CH₃OH* dissociation to CH₂OH* and H* on Ir(211) with 1.6 preadsorbed methylcyclopentadienyl groups per nm², supercell area of 1.82 nm² by harmonic transition-state theory on RPBE//rev-vdW-DF2 (remark: any barrier to entering the layer is left out) => decadic logarithm of the reactive sticking coefficient at 300 °C in the absence of blocking by the layer -8.5
the reaction CH3CH(CH3)OH* → CH3C(CH3)OH* + H* on Mo(110) precovered with 2.3 (Cp) per nm², 1.75 nm² cell by harmonic transition-state theory on optB88-vdW//rev-vdW-DF2 (remark: the same calculation in rev-vdW-DF2 missed its lab check on clean surfaces' barriers; any barrier to entering the layer is left out; may be too fast, as any rise to the separated fragments isn't counted) => decadic logarithm of the reactive sticking coefficient at 300 °C in the absence of blocking by the layer -4.7
reaction Ru(cymene)(chd)* → Ru(cyclo[C(C(CH3)2)CHCHC(CH3)CHCH])(chd)* + H* on Ru(0001) precovered with 5.0 O per nm², 1.59 nm² cell, chd: 1,3-cyclohexadiene, cymene: p-cymene by harmonic transition-state theory on RPBE//rev-vdW-DF2 (remark: any barrier to entering the layer is left out; may be too fast, as any rise to the separated fragments isn't counted) => decadic logarithm of the reactive sticking coefficient at 300 °C in the absence of blocking by the layer -24.7
reaction Rh(CH2CHCHCH2)(Cp)* → Rh(CH2CHCCH2)(Cp)* + H* on Rh(111) precovered with 5.7 NH per nm², supercell area of 1.57 nm² by harmonic transition-state theory on optB88-vdW//rev-vdW-DF2 (remark: the same calculation in rev-vdW-DF2 missed its lab check on clean surfaces' barriers; may be too fast, as any rise to the separated fragments isn't counted) => decadic logarithm of the reactive sticking coefficient at 300 °C in the absence of blocking by the layer -7.3